Compound, Symmetry, System, Functional, Result
tetragonal TiVZn4, No. 123, -, GGA-PBEsol, N(E) within ~0.2 eV of EF 0.568 states/eV per atom; polycrystalline shear modulus in the Voigt-Reuss-Hill approximation 55.44 GPa; E_Hill 145.1 GPa; elastic stiffness constant C11 181.2 GPa; elastic stiffness constant C12 88.23 GPa; elastic stiffness constant C13 111.2 GPa
BaSrCu2Si2, P-3m1, "(11-20) surface, 4.1 Å film", r²SCAN, N(E) within ~0.2 eV of EF 0.842 states/eV per atom